single Mo adatom on the Mo_0.75Ir_0.25 surface alloy on Mo(110) (alloyed in the top layer only) by r2SCAN+rVV10 (remark: not checked against measurements; the added element's arrangement is assumed) => E_exch, barrier for swapping with a top-layer atom 1.795 eV
single adatom of W on Al(111) with one quarter of its top-layer sites taken by Cu by r2SCAN+rVV10 (remark: not checked against measurements; the adatom is metastable, as it's lower once it enters or rearranges the surface; it may sink or react before it hops; a lower route may have been missed; the added element's arrangement is assumed) => E_exch, barrier for swapping with a top-layer atom 0.252 eV